DFT results

[r2SCAN+rVV10//rev-vdW-DF2] reaction Ru(tmm)(CO)3* → Ru(CO)3* + tmm* on Ru(0001) precovered with 5.0 O per nm², 1.59 nm² cell, tmm: trimethylenemethane (remark: the same calculation in rev-vdW-DF2 missed its lab check on clean surfaces' barriers; DFT didn't follow the whole path; the clean surface's value is doubtful; it binds differently on the clean surface): E_TS(covered) − E_TS(clean), both relative to the gas phase = 1.09 eV
[rev-vdW-DF2] the reaction Rh(CH2CHCH2)3* + H* → Rh(CH2CHCH2)2* + CH3CHCH2* on Rh(111) precovered with 5.1 H per nm², 1.57 nm² cell (remark: this method missed its lab check on clean surfaces' barriers; a lower path, on which other bonds change too, may exist; only an estimate, as no saddle converged; the clean surface's cell may differ in width; the clean surface's value is doubtful): E_TS(covered) − E_TS(clean), both relative to the gas phase = 0.07 eV
[rev-vdW-DF2] reaction MoO2Cl2* + B* → MoO2Cl* + BCl* on Mo(110) precovered with 23.2 B per nm², periodic surface cell of 1.12 square nanometres (remark: this method missed its lab check on clean surfaces' barriers; the barrier may be far too high, as the path may not begin at the reactant's lowest pose; it binds differently on the clean surface): E_TS(covered) − E_TS(clean), both relative to the gas phase = 3.66 eV